Task: estimate the WC result for CsH (Pm-3m) (+1% biaxial strain in the (111) plane).
Answer: m<sub>e</sub>* 0.39 m_e